According to r2SCAN+rVV10, an F atom (bonded to Ru of the surface) of intact adsorbed ClF3 on 0.25 ML O(hcp)/Ru(0001)-(2×2) (coverage 0.99 per nm²) (remark: partly dissociated, with a bond stretched by over 18%; at best metastable, as a reacted form is lower) has an adsorbate–substrate bond distance d(F–Ru) of 2.05 Å and a height above the topmost non-hydrogen atom of the adsorbate-free surface of 0.8 Å.